Simulation summary

gaseous Ir(NH3) (name: ammineiridium) was studied in ωB97X-D3(BJ), where its distance between the iridium and nitrogen atoms equals 2.007 Å.
gaseous Ir(N2)⁻ (singlet, anion of: (dinitrogen)iridium) was studied in ωB97X-D3(BJ) (remark: a ground state's spin is unsure), where its distance from central Ir to ligand N equals 1.760 Å.
Within ωB97X-D3(BJ), gaseous Ir(NH2)3⁺ (doublet, cation of: triamidoiridium) is found to have a distance from central Ir to ligand N of 1.844 Å and a θ(N–Ir–N) of 120 deg.
Within ωB97X-D3(BJ), the reaction IrF6(g) + SiH3N(CH3)2(g) → Ir(N(CH3)2)F5(g) + SiH3F(g) (ligand exchange) (remark: spin-contaminated) is found to have a new Ir–N bond length in the first product of 1.94 Å, an Ir-N Mayer BO (bond formed, product 1) of 0.92 and a first product's Hirshfeld charge on iridium of 0.67 e.
gaseous Ir(iPr-amd)(cod) (cod: 1,5-cyclooctadiene, iPr-amd: N,N'-diisopropylacetamidinato) was studied in PBE0-D3(BJ), where its Ir-N bond length (central atom to ligand) equals 2.084 Å, its d_min(Ir-C), central atom to ligand equals 2.088 Å, its longest center-to-ligand Ir-C distance equals 2.116 Å, its IAO net atomic charge on the central iridium atom equals 0.66 e and its q_Bader(Ir), central atom equals 0.70 e.
the gas-phase protolysis Ir(Me-amd)(CO)2 + N2H4 → Ir(NH2NH)(CO)2 + HMe-amd (HMe-amd: N,N'-dimethylacetamidine, Me-amd: N,N'-dimethylacetamidinate) was studied in ωB97X-D3(BJ), where its new Ir–N bond length in the first product equals 2.03 Å, its Ir-N Mayer BO (bond formed, product 1) equals 1.27, its first product's Hirshfeld charge on iridium equals 0.01 e, its length of the newly formed H–N bond in the second product equals 1.00 Å and its H–N Mayer bond order in the second product (new bond) equals 0.97.
the gas-phase protolysis IrCp(CO)2 + N2H4 → Ir(NH2NH)(CO)2 + CpH was studied in ωB97X-D3(BJ), where its new Ir–N bond length in the first product equals 2.03 Å, its Ir-N Mayer BO (bond formed, product 1) equals 1.27, its first product's Hirshfeld charge on iridium equals 0.01 e, its length of the newly formed H–C bond in the second product equals 1.11 Å and its H–C Mayer bond order in the second product (new bond) equals 0.92.
Within ωB97X-D3(BJ), the transition state of the gas-phase ligand exchange Ir(Me-amd)(CO)2 + BH3 → IrH(CO)2 + BH2N(C(CH3)(NCH3))(CH3) (singlet path, step 2 of 2; Me-amd: N,N'-dimethylacetamidinate) is found to have a r_Ir–N (bond cleaved in the reaction) of 2.07 Å, a Mayer bond order (MBO) of the Ir–N bond cleaved during the reaction of 0.49, a r_B–H (bond cleaved in the reaction) of 2.04 Å, a Mayer bond order (MBO) of the B–H bond cleaved during the reaction of 0.13, an Ir-H bond distance (bond that forms during the reaction) of 1.63 Å and a bond order (Mayer) of the Ir–H bond formed on going from reactants to products of 0.76.